DD-RSH-CAM run on zircon-type HfSiO4, substitutional magnesium impurity at the silicon site finished: nearest-neighbour Mg–O distance, charge state +2 = 1.84 Å, Mg displacement from the ideal lattice site, charge state +2 = 1.67 Å, nearest-neighbour Mg–O distance, charge state +1 = 1.81 Å, Mg displacement from the ideal lattice site, charge state +1 = 1.57 Å, nearest-neighbour Mg–O distance, charge state -1 = 1.81 Å, Mg displacement from the ideal lattice site, charge state -1 = 0.20 Å